When a pair made of a vacant tellurium site and silver at the cadmium position in zinc blende cadmium(II) telluride (space group F-43m, #216) is calculated with r²SCAN, the metastable acceptor ionization energy (0/−) is 0.42 eV. We ran r²SCAN on a pair made of sulfur at the oxygen position and lanthanum at the hafnium position in monoclinic hafnium(IV) oxide (remark: a level of La_Hf–S_O may be missing) and found that its metastable trap level Et − Ev (2+/+) is 0.53 eV, its metastable trap level Et − Ev (+/0) is 1.75 eV and its metastable acceptor ionization energy (0/−) is 1.28 eV. We ran HSE on Hf vacancy in HfSiO4 (space group I41/amd) (remark: v_Hf(-4) may not be converged) and found that its metastable trap level Et − Ev (3−/4−) is 1.95 eV and its metastable trap depth Ec − Et (3−/4−) is 5.29 eV. We ran PBE0 on a zirconium–oxygen divacancy in ordered Hf0.5Zr0.5O2 (space group Pc, #7) (ordered alloy phase) and found that its metastable trap level Et − Ev (4−/5−) is 5.97 eV.